Computed values

crystal, space group, case, method, migration barrier for interstitial H along the easiest path [eV]
LuPt2Si2, C2/m, "ion: H, by: interstitial, directions: 1", "r²SCAN (on a learned potential's structures, which DFT didn't relax again where its forces were small, with any size correction from that potential's own relaxations)", 0.48